Calculated properties

formula & space group & case & functional & result \\
\hline
hexagonal Cu$_{3}$FeO$_{9}$Rh$_{4}$ & No. 187 & - & r²SCAN+U & calculated energy band gap 1.09 eV \\
hexagonal As$_{2}$NiZr$_{2}$ & No. 194 & (11$\bar{2}$8) surface, treated as non-magnetic & r2SCAN & work function φ 3.85 eV \\